{"formula": "substitutional C on the Ti site 1.3 Å below the Si-terminated C49-TiSi₂(021) surface", "case": "axes a < c < b, C relaxes off the site", "xc": "r²SCAN+rVV10 on rescaled rev-vdW-DF2 geometries", "remark": "the same calculation in rev-vdW-DF2 missed its lab check on pure metals; the real surface would probably be partly covered by its own adatoms", "energy cost of replacing one titanium atom by carbon, relative to gaseous CH₄ less 2 H₂ and to solid titanium [eV]": 5.15, "segregation energy relative to the equivalent site 4.5 Å below the surface (negative if this site is favored) [eV]": -0.77}
{"formula": "Cu substituting for one Si atom at a depth of 4.5 Å in Si-terminated CoSi₂(111)", "xc": "RPBE on rescaled rev-vdW-DF2 geometries", "remark": "the same calculation in rev-vdW-DF2 missed its lab check on pure metals; the thin clean slab is slightly more stable with its upper planes slid", "substitutional formation energy E_form (Cu supplied by solid copper, Si removed to solid silicon) [eV]": 1.21, "segregation energy relative to the equivalent site 6.1 Å below the surface (negative if this site is favored) [eV]": 0.00}
{"formula": "copper replacing one molybdenum atom 4.6 Å below the tetragonal MoSi₂(110) surface terminated by molybdenum and silicon", "xc": "rev-vdW-DF2", "remark": "this method missed its lab check on pure metals", "substitutional formation energy E_form (Cu supplied by solid copper, Mo removed to solid molybdenum) [eV]": 3.10}
{"formula": "(10-10) face of ruthenium with one silver atom incorporated substitutionally in its first atomic layer", "xc": "rev-vdW-DF2", "remark": "this method missed its lab check on pure metals", "substitutional formation energy E_form (Ag supplied by solid silver, Ru removed to solid ruthenium) [eV]": 0.01, "segregation energy relative to the equivalent site 4.6 Å below the surface (negative if this site is favored) [eV]": -1.72}
{"formula": "substitutional Hf at the Si site 4.9 Å below the Ni/Si-terminated NiSi(111) surface", "case": "c > a > b cell setting", "xc": "rev-vdW-DF2", "remark": "this method missed its lab check on pure metals", "substitutional formation energy E_form (Hf supplied by solid hafnium, Si removed to solid silicon) [eV]": 0.52}